formula; space group; method; average volume per atom [Å^3/atom]
Ca-Sc-Zn compound CaSc4Zn5; P4/mmm; DFT-r2SCAN; 19.4
Y-Ni-Rh compound Y4NiRh3; Pmmm; DFT-r2SCAN; 19.8
NaAgZnF4 (sodium silver zinc fluoride); Imma; DFT-r2SCAN; 14.1
Fr6SnBr8; R-3; r²SCAN+rVV10; 44.8
La-Co-Zn compound La6Co3Zn; P2_1/m; DFT-r2SCAN; 27.9
Ra4Au3; C2/m; DFT-r2SCAN; 45.8
Li5RhO5 (lithium rhodium oxide); C2/m; DFT-r2SCAN; 9.2
ordered Ba1.5Ca0.5ReN3; P-3m1; DFT-r2SCAN; 20.7